Computed values

LAK on r2SCAN geometries predicts that a Zn atom (bonded to 6 O; 3.81 Å from the defect) at an O vacancy (charge 0; the missing O was bonded to 2 Ga and 1 Zn; nearest metals Ga at 1.1 Å, Zn at 2.1 Å, Ga at 2.8 Å, Ga at 3.0 Å and Ga at 3.2 Å) in amorphous InGaZnO4 (remark: such values missed their lab check; a learned potential made the glass) has a ⁶⁷Zn C_Q of 9.8 MHz.